[r²SCAN+rVV10] Ba2SrCl6 in P-62m: atomic volume = 27.3 Å3/atom
[DFT (r2SCAN)] Co3PtN in P3m1: atomic volume = 10.9 Å3/atom